Simulation summary

Compound, System, Method, Remark, X-ray absorption onset E_onset at the O K edge (0.25 Mb criterion) [eV], "E_centroid (O K-edge XAS, 528–548 eV) [eV]", Location of the 1st of 4 maxima in the O K-edge absorption cross-section [eV], Photon energy of O K-edge absorption peak 2 of 4 [eV], hν at O K-edge XAS peak 3 of 4 [eV], Energy of the 4th of 4 peaks in the oxygen K-edge X-ray absorption spectrum [eV]
InGaZnO4 in the amorphous state, "O atom (neighbours Ga at 1.87 Å (which has 4 O), Zn at 1.89 Å (4 O), Zn at 1.96 Å (4 O); 2.54 Å from the defect) at an O vacancy (charge 0; the missing O was bonded to 1 In and 3 Zn; nearest metals In at 1.6 Å, Zn at 1.8 Å, Zn at 2.2 Å, Zn at 2.6 Å and In at 3.2 Å), 1 eV broadening, energy scale calibrated to ZnO's measured peak", r2SCAN with a full core hole, such values missed their lab check; a learned potential made the glass, 532.06, 538.83, 533.6, 538.4, 542.8, 545.4